Computed values

GePd₅Sb (P4/mmm) was studied in SCAN (remark: doubtful: it includes the strain energy of another functional's geometry), where its E_f equals -0.49 eV atom⁻¹. AgCu₃Ir (Cm) was studied in GGA-PBEsol (remark: doubtful: it relaxed to a cell whose proportions differ from the given one's by over 8%), where its E_f equals 0.11 eV atom⁻¹. Within r²SCAN, InBiTe2 (R-3m) is found to have an a-axis length of 4.549 angstrom, a length of lattice vector c of 22.56 angstrom, a mass density of 7.136 g/cm³ and a mean NN distance of 3.209 angstrom. Within r²SCAN, CuGe₂P₃ (Imm2) is found to have an E_f of -0.13 eV atom⁻¹. Fe₃GaZn₂ (P6/mmm) was studied in PBEsol+DMFT (remark: not the ground state), where its calculated energy band gap equals 0.00 eV. Hf2Zr2O (P-3m1) was studied in LDA, where its near-Fermi-level density of states (DOS, window half-width ≈ 0.2 eV) equals 0.841 states/eV per atom. Within HSE, Mo5Ru3 (Cmmm) is found to have a near-Fermi-level density of states (DOS, window half-width ≈ 0.2 eV) of 0.708 states/eV per atom. Al₃As₄Ga₃Sb₂ (Cm) was studied in PET-OMat-S (machine-learned potential), where its VRH shear modulus G equals 33.47 GPa, its E_VRH equals 83.40 GPa, its highest Gamma-point phonon wavenumber of the calculated cell equals 347.8 cm^-1, its νH equals 0.246, its empirically estimated Vickers hardness equals 5.054 GPa and its longitudinal wave speed cL in a polycrystal equals 4.713 km s⁻¹. Within GGA-PBEsol, BaLaPt₄ (F-43m) (at the lattice parameters of CaLaPt₄) is found to have a bulk resistivity at room temperature of 32.7 micro-ohm cm. Within GGA-PBEsol, CsSnTeS2 (P1) (remark: doubtful) is found to have a static εr of 10.8. Within HSE, O₃Sr₂Zn (Immm) is found to have an a-axis length of 3.488 angstrom, a cell length b of 3.985 angstrom, a length of lattice vector c of 12.99 angstrom, a mass density of 5.308 g/cm³ and a mean NN distance of 2.179 angstrom. Within HISS, AgCdCuGeS₂Te₂ (C2) is found to have a V/N of 25.5 Å3/atom. Cu₂HgSe₂SnTe₂ (Fmm2) (uniaxial strain ∥ [010]: -1%) was studied in r²SCAN, where its V/N equals 27.3 Å3/atom. Within SOGGA, CaHf₃O₈Sr (Cm) is found to have a calculated energy band gap of 4.16 eV. Within r²SCAN, AlIn₃P₃Sb (Pmm2) (+3% biaxial strain in (100), no Poisson relaxation) (remark: without LO-TO splitting) is found to have a highest optical phonon frequency at Γ of 348 cm^-1. AgNi (Pm-3m) was studied in r2SCAN+rVV10, where its near-Fermi-level density of states (DOS, window half-width ≈ 0.2 eV) equals 1.298 states/eV per atom, its avg. Fermi velocity vF equals 2.342 10⁵ m/s, its spin polarization near the Fermi level equals -78.87 % and its maximum site-projected spin moment equals 0.315 μB. Within HISS, NaFe2IO6 (R3) is found to have an electron effective mass of 8.26 m_e. Al₃AuSc₂ (R-3m) was studied in rSCAN (remark: doubtful: it includes the strain energy of another functional's geometry), where its E_f equals -0.67 eV atom⁻¹. Sr2SnPbSi (Pm) (+2.4% biaxial strain in the (010) plane, other dimensions held) was studied in optB88-vdW, where its calculated energy band gap equals 0.00 eV. Within PET-OMat-S (machine-learned potential), AlCoNiTi (F-43m) is found to have a lowest q = 0 optical phonon frequency ν_opt (minus sign if imaginary) of 156.2 cm^-1. Within GGA-PBEsol, Mn₂Se₄Si (Cmmm) is found to have a near-Fermi-level density of states (DOS, window half-width ≈ 0.2 eV) of 0.322 states/eV per atom, a VRH shear modulus G of 33.71 GPa, an E_VRH of 83.61 GPa, a maximum site-projected spin moment of 3.907 μB, a νH of 0.240 and a longitudinal wave speed cL in a polycrystal of 4.260 km s⁻¹. Within r2SCAN+SOC, C₄Mo₃N₂Ti₃ (P4mm) is found to have a V/N of 10.1 Å3/atom. Within GGA-PBEsol, AgAu₂Ca₃Pt₃Sr₃ (C2) is found to have a near-Fermi-level density of states (DOS, window half-width ≈ 0.4 eV) of 0.392 states/eV per atom, a VRH shear modulus G of 23.40 GPa, an E_VRH of 61.20 GPa, a highest Gamma-point phonon wavenumber of the calculated cell of 183.2 cm^-1, a mixing enthalpy with respect to Amm2 SrCaPtAu and Amm2 SrCaPtAg of -1.006 meV atom⁻¹ and a νH of 0.307. wurtzite carborundum (shear strain of +6.75% between the [11-20] and [1-100] directions) was studied in r²SCAN, where its mean NN distance equals 1.862 angstrom, its shortest Si nearest-neighbour distance equals 1.862 angstrom and its d_max from Si to its first coordination shell equals 1.908 angstrom. Ta3Mo5 (Cmmm) was studied in rev-vdW-DF2, where its E_f equals -0.16 eV atom⁻¹. Within PET-MAD-S 1.6+D3(BJ) (machine-learned potential), HfO₄Sn (Cmmm) (remark: without LO-TO splitting) is found to have a highest optical phonon frequency at Γ of 786 cm^-1. Zr4AsO2S (P-6m2) was studied in HSE, where its calculated energy band gap equals 0.00 eV. AgSnZr₆ (P-6m2) was studied in r²SCAN, where its E_f equals -0.18 eV atom⁻¹. BaAl2O4 (P6322) (+1.5% uniaxial strain along [1-100], other dimensions held) was studied in GGA-PBEsol, where its E_strain equals 1.431 meV atom⁻¹ and its uniaxial stress (+ tensile, − compressive) equals 2.050 GPa. As₄Cd₂SiSn (I-4) was studied in TASK, where its electron effective mass equals 0.07 m_e. Within r²SCAN, A15 Nb₃Rh (uniaxial strain ∥ [110]: -0.5%) is found to have a lowest q = 0 optical phonon frequency ν_opt (minus sign if imaginary) of 109.4 cm^-1. Ga5As4Sb (Imm2) was studied in GFN1-xTB (tight binding), where its lowest q = 0 optical phonon frequency ν_opt (minus sign if imaginary) equals 35.00 cm^-1.